Simulation summary

| formula | symmetry | system | method | AMSET input high-frequency relative permittivity |
|---|---|---|---|---|
| Na$_{2}$MgSiO$_{4}$ | Pc | - | perturbation theory (r²SCAN) | 2.4 |
| Tl$_{2}$Cu$_{2}$HfS$_{4}$ | C2/m | - | perturbation theory (r²SCAN) | 9.7 |
| Zn$_{4}$Se$_{3}$S | I$\bar{4}$2m | temperature: 900, bands: hse06, carriers: electrons, doping: 19 | perturbation theory (r²SCAN) | 6.1 |
| Cu$_{2}$GaAlTe$_{4}$ | I$\bar{4}$ | temperature: 600, bands: hse06, carriers: electrons, doping: 19 | perturbation theory (r²SCAN) | 10.0 |
| BaGa$_{4}$O$_{7}$ | C2/c | - | perturbation theory (r²SCAN) | 3.2 |
| Bi$_{2}$S$_{3}$ | Pnma | - | perturbation theory (r²SCAN) | 11.9 |
| Li$_{2}$SiSe$_{3}$ | Cc | - | perturbation theory (r²SCAN) | 4.7 |
| ZnInGaTe4 | I-4 | - | perturbation theory (r²SCAN) | 8.8 |
| KYTe$_{2}$ | R$\bar{3}$m | - | perturbation theory (r²SCAN) | 5.9 |
| MgCdTe$_{2}$ | P$\bar{4}$m2 | - | perturbation theory (r²SCAN) | 6.0 |
| Cu$_{2}$WO$_{4}$ | P$\bar{1}$ | - | perturbation theory (r²SCAN) | 6.5 |
| chalcopyrite AgAlTe$_{2}$ | - | temperature: 600, bands: hse06, carriers: electrons, doping: 19 | perturbation theory (r²SCAN) | 7.6 |